When CaNbF6 (C2) is calculated with r2SCAN meta-GGA, the formation energy is -3.6 eV per atom.

When YGaGe (yttrium gallium germanide) (I4_1md, no. 109) is calculated with r2SCAN meta-GGA, the formation energy is -0.7 eV per atom.

We ran r2SCAN meta-GGA on Ta2InC (tantalum indium carbide) (P6_3/mmc, no. 194) and found that its formation energy is -0.5 eV per atom.

We ran r2SCAN meta-GGA on KNa4Ag3F12 (Im-3) and found that its formation energy is -2.2 eV per atom.

We ran r²SCAN+rVV10 on LaTh4Se5 (lanthanum thorium selenide) (C2/m, no. 12) and found that its formation energy is -1.8 eV per atom.

When intermetallic Y14ScMg (Amm2, no. 38) is calculated with r2SCAN meta-GGA, the formation energy is 0.1 eV per atom.

When BaGdAgSe3 (barium gadolinium silver selenide) (Cmcm, no. 63) is calculated with r²SCAN+rVV10, the formation energy is -1.8 eV per atom.

When Fe5Co6Ge (Immm) is calculated with r2SCAN meta-GGA, the formation energy is -0.2 eV per atom.